First-principles data

beta-MoB2 (space group R-3m), at 2.5 GPa; PBEsol (remark: without LO-TO splitting); maximum zone-center phonon frequency (no LO-TO splitting): 938 cm^-1
ZnHg2Cd2S5 (space group I-4m2), -1.5% equibiaxial strain in (001); HSE06 (remark: without LO-TO splitting); maximum zone-center phonon frequency (no LO-TO splitting): 306 cm^-1
Pd2Rb3KH4 (space group Amm2); MACE-MPA-0 (machine-learned potential) (remark: without LO-TO splitting); maximum zone-center phonon frequency (no LO-TO splitting): 1688 cm^-1
AlScN2 (space group C2/m), +3% biaxial strain in the (100) plane; r2SCAN (remark: without LO-TO splitting); maximum zone-center phonon frequency (no LO-TO splitting): 739 cm^-1
In2Au2TeSe3 (space group C2); r2SCAN (remark: without LO-TO splitting); maximum zone-center phonon frequency (no LO-TO splitting): 223 cm^-1
NaN3 (space group I4/mcm); PET-MAD-S 1.6 (machine-learned potential) (remark: without LO-TO splitting); maximum zone-center phonon frequency (no LO-TO splitting): 2123 cm^-1
InGaSTe (space group P-3m1), -1.5% biaxial strain in the (0001) plane; rVV10 (remark: without LO-TO splitting); maximum zone-center phonon frequency (no LO-TO splitting): 259 cm^-1
GaTiLu (space group P4/nmm); PBEsol (remark: without LO-TO splitting); maximum zone-center phonon frequency (no LO-TO splitting): 265 cm^-1